Calculated properties

Q: What does rev-vdW-DF2 give for Mo(C6H6)(CO)3 adsorbed on Mo(110) with a precoverage of 1.7 C6H6 nm⁻² (1.75 nm² cell)?
A: The shortest bond from adsorbate Mo to surface Mo is 2.83 Å, the shortest C–Mo bond length between adsorbate and surface is 2.15 Å, the shortest O–Mo bond length between adsorbate and surface is 2.14 Å, the maximum Mo–C bond distance in the adsorbate is 2.37 Å, the largest C-C bond length inside the adsorbate is 1.43 Å and the maximum C–O bond distance in the adsorbate is 1.37 Å.